Simulation summary

crystal, symmetry, case, lab value, method, remark, result
CoSn, R-3m, -, -, r²SCAN, the magnetic order is undecided, maximum on-site magnetic moment 1.67 Bohr magnetons; volume magnetization μ_0M 0.47 T; absolute spin polarisation at the Fermi level 6 %; energetic preference for ferromagnetism over the lowest-lying alternative ordering 4 meV per magnetic atom
Sr2YCrO5, P4/nmm, -, -, r2SCAN+U, -, V/N 14.2 Å3/atom
RhNbF8, P-1, -, -, r2SCAN+rVV10, -, net spin moment 0.00 μB per atom
Mg4NiO5, I4/m, -, -, r2SCAN+U, -, V/N 9.2 Å3/atom
K2NaMnH6, P-3m1, -, -, r²SCAN, -, bulk modulus 14 GPa
Ni2Cr2Se5, C2/m, -, -, r2SCAN+rVV10, -, E_f -0.56 eV/atom
BaMn2N2, I4/mmm, -, -, r²SCAN, -, shear elastic modulus 43 GPa; Young's modulus E 112 GPa
TiCr3B8, R3m, no spin, -, r²SCAN, -, shear elastic modulus 246 GPa; Young's modulus E 575 GPa
Co2Al, Pnma, no spin, -, r²SCAN, -, V/N 11.0 Å3/atom
HfN, P63/mmc, (10-12) surface, HfN (Fm-3m): work function = 3.7 eV, r²SCAN, -, work function 3.58 eV
MoIrAl3, Fm-3m, -, -, r²SCAN, -, E_f -0.52 eV/atom
CuScO3, R3c, -, -, r²SCAN, -, maximum on-site magnetic moment 0.85 Bohr magnetons; volume magnetization μ_0M 0.00 T; energetic preference for ferromagnetism over the lowest-lying alternative ordering -187 meV per magnetic atom